Task: estimate the DFT (r2SCAN) result for intermetallic NbCrMn4 [F-43m, no. 216].
Answer: colour CIELAB (L*) 80, colour CIELAB (a*) 0.00, colour CIELAB (b*) 0.00 and colour CIELAB (C*) 0.00

Task: estimate the DFT (r2SCAN) result for intermetallic PdCu5Zn4 [C2/m, no. 12].
Answer: colour CIELAB (L*) 85, colour CIELAB (a*) 6, colour CIELAB (b*) 13 and colour CIELAB (C*) 15

Task: estimate the DFT (r2SCAN) result for Cu2AuAsSe4 [I-42m, no. 121].
Answer: colour CIELAB (L*) 69, colour CIELAB (a*) -7, colour CIELAB (b*) 5 and colour CIELAB (C*) 9

Q: What does DFT (r2SCAN) give for Mg6NbGa12 [R-3]?
A: The colour CIELAB (L*) is 90, the colour CIELAB (a*) is 1, the colour CIELAB (b*) is 1 and the colour CIELAB (C*) is 1.

Q: What does DFT (r2SCAN) give for MgIrGa [I4mm]?
A: The colour CIELAB (L*) is 74, the colour CIELAB (a*) is 2, the colour CIELAB (b*) is 1 and the colour CIELAB (C*) is 2.

Task: estimate the DFT (r2SCAN) result for intermetallic AcAg2 [P6/mmm, no. 191].
Answer: colour CIELAB (L*) 89, colour CIELAB (a*) 0.00, colour CIELAB (b*) 12 and colour CIELAB (C*) 12

Task: estimate the DFT (r2SCAN) result for intermetallic ZnGaAl14 [Amm2, no. 38].
Answer: colour CIELAB (L*) 97, colour CIELAB (a*) 0.00, colour CIELAB (b*) 0.00 and colour CIELAB (C*) 0.00

Q: What does DFT (r2SCAN) give for intermetallic MoRu3 [P-6m2, no. 187]?
A: The colour CIELAB (L*) is 87, the colour CIELAB (a*) is -3, the colour CIELAB (b*) is -1 and the colour CIELAB (C*) is 3.

Task: estimate the DFT (r2SCAN) result for SrPd2Al3 [P6/mmm].
Answer: colour CIELAB (L*) 82, colour CIELAB (a*) 0.00, colour CIELAB (b*) 10 and colour CIELAB (C*) 10

Q: What does DFT (r2SCAN) give for Lu3Pd2Ga9 [Immm]?
A: The colour CIELAB (L*) is 83, the colour CIELAB (a*) is -1, the colour CIELAB (b*) is 3 and the colour CIELAB (C*) is 3.

Task: estimate the DFT (r2SCAN) result for YAgAu2 [Pmmn].
Answer: colour CIELAB (L*) 84, colour CIELAB (a*) 0.00, colour CIELAB (b*) 10 and colour CIELAB (C*) 10

Task: estimate the DFT (r2SCAN) result for intermetallic Ba5SrZn6 [Cmmm, no. 65].
Answer: colour CIELAB (L*) 82, colour CIELAB (a*) -2, colour CIELAB (b*) -6 and colour CIELAB (C*) 6

Task: estimate the DFT (r2SCAN) result for intermetallic Y5Cu3 [P4/mmm, no. 123].
Answer: colour CIELAB (L*) 78, colour CIELAB (a*) 0.00, colour CIELAB (b*) 16 and colour CIELAB (C*) 16

Q: What does DFT (r2SCAN) give for Ca2RhSnGe [C2/m]?
A: The colour CIELAB (L*) is 72, the colour CIELAB (a*) is -1, the colour CIELAB (b*) is -2 and the colour CIELAB (C*) is 3.

Task: estimate the DFT (r2SCAN) result for intermetallic La2MgAu4Zn3 [P-4m2, no. 115].
Answer: colour CIELAB (L*) 83, colour CIELAB (a*) 0.00, colour CIELAB (b*) 13 and colour CIELAB (C*) 13

Q: What does DFT (r2SCAN) give for intermetallic HfIr2Pd [P4/mmm, no. 123]?
A: The colour CIELAB (L*) is 74, the colour CIELAB (a*) is 4, the colour CIELAB (b*) is -6 and the colour CIELAB (C*) is 8.

Task: estimate the DFT (r2SCAN) result for intermetallic Cu12GaAl3 [P4/mmm, no. 123].
Answer: colour CIELAB (L*) 77, colour CIELAB (a*) 16, colour CIELAB (b*) 1 and colour CIELAB (C*) 16

Q: What does DFT (r2SCAN) give for Sc5Mg4Ti [P4/mmm]?
A: The colour CIELAB (L*) is 79, the colour CIELAB (a*) is 2, the colour CIELAB (b*) is 2 and the colour CIELAB (C*) is 3.

Q: What does DFT (r2SCAN) give for L11 PdAg?
A: The colour CIELAB (L*) is 80, the colour CIELAB (a*) is 2, the colour CIELAB (b*) is 2 and the colour CIELAB (C*) is 2.

Q: What does DFT (r2SCAN) give for intermetallic Cu5Ga [C2/m, no. 12]?
A: The colour CIELAB (L*) is 85, the colour CIELAB (a*) is 10, the colour CIELAB (b*) is 17 and the colour CIELAB (C*) is 20.

Task: estimate the DFT (r2SCAN) result for intermetallic TiFeIr2 [P4/mmm, no. 123].
Answer: colour CIELAB (L*) 81, colour CIELAB (a*) -1, colour CIELAB (b*) -1 and colour CIELAB (C*) 2

Task: estimate the DFT (r2SCAN) result for La2Au17 [R-3m].
Answer: colour CIELAB (L*) 79, colour CIELAB (a*) 6, colour CIELAB (b*) 8 and colour CIELAB (C*) 10

Q: What does r2SCAN+rVV10 give for La4BiAsSe2 [P2/m, no. 10]?
A: The colour CIELAB (L*) is 61, the colour CIELAB (a*) is -3, the colour CIELAB (b*) is -2 and the colour CIELAB (C*) is 4.

Task: estimate the DFT (r2SCAN) result for intermetallic ScHfFeCu [P4mm, no. 99].
Answer: colour CIELAB (L*) 73, colour CIELAB (a*) -1, colour CIELAB (b*) 1 and colour CIELAB (C*) 1

Task: estimate the DFT (r2SCAN) result for Rh4IrAl5 [P4/mmm].
Answer: colour CIELAB (L*) 72, colour CIELAB (a*) 2, colour CIELAB (b*) 3 and colour CIELAB (C*) 4

Q: What does DFT (r2SCAN) give for Pd2InAl [P21]?
A: The colour CIELAB (L*) is 79, the colour CIELAB (a*) is 1, the colour CIELAB (b*) is 0.00 and the colour CIELAB (C*) is 1.

Task: estimate the DFT (r2SCAN) result for Zr4CSb2As [P-3m1].
Answer: colour CIELAB (L*) 77, colour CIELAB (a*) 2, colour CIELAB (b*) 6 and colour CIELAB (C*) 6

Task: estimate the DFT (r2SCAN) result for the zirconium nickel aluminum silicide Zr2Ni4AlSi3 [P-4m2, no. 115].
Answer: colour CIELAB (L*) 72, colour CIELAB (a*) 3, colour CIELAB (b*) 0.00 and colour CIELAB (C*) 3

Q: What does DFT (r2SCAN) give for Ag3Sn [I4/mmm]?
A: The colour CIELAB (L*) is 84, the colour CIELAB (a*) is -1, the colour CIELAB (b*) is -3 and the colour CIELAB (C*) is 3.

Q: What does DFT (r2SCAN) give for intermetallic Sc2MgIn2 [P4/mbm, no. 127]?
A: The colour CIELAB (L*) is 76, the colour CIELAB (a*) is 2, the colour CIELAB (b*) is 4 and the colour CIELAB (C*) is 4.

Q: What does DFT (r2SCAN) give for intermetallic MnCo5Al4 [P4/mmm, no. 123]?
A: The colour CIELAB (L*) is 73, the colour CIELAB (a*) is 1, the colour CIELAB (b*) is 0.00 and the colour CIELAB (C*) is 1.

Q: What does DFT (r2SCAN) give for intermetallic La2Au3Sn6 [I4mm, no. 107]?
A: The colour CIELAB (L*) is 82, the colour CIELAB (a*) is -1, the colour CIELAB (b*) is 1 and the colour CIELAB (C*) is 1.